When N_O with added F near the a-Al₂O₃/a-InGaZnO₄ interface (2.5 Å deep in a-InGaZnO₄, measured from interface 1) is calculated with r2SCAN meta-GGA (remark: one site in one model; includes a wider rearrangement of the stack; an unsure charge correction; not checked against measurements), the DFT reaction energy of HF passivation with 1/2 H₂ by-product, EF at mid-gap in amorphous InGaZnO₄ (negative values exothermic) is 0.28 eV.